First-principles data

When La2PtGe (space group Amm2) is calculated with DFT (PBEsol), the ρ_el-ph (T = 300 K, lowest-resistivity direction) is 41.33 micro-ohm cm, the ρ_max/ρ_min over crystal directions is 3.18, the Ziman resistivity ρ_e-ph at T = 77 K is 13.39 micro-ohm cm, the phonon-limited (1/ρ)(dρ/dT) at T = 300 K is 0.343 % per K, the electron momentum relaxation time at 300 K (Drude model) is 10.5 fs and the Drude plasma frequency ω_p from PBEsol is 2.71 eV.